{"compound": "gaseous SnMe2(OMe)2⁺", "system": "doublet, cation of: dimethoxodimethyltin", "method": "ωB97X-D3(BJ)", "O-Sn-O angle [degrees]": 94}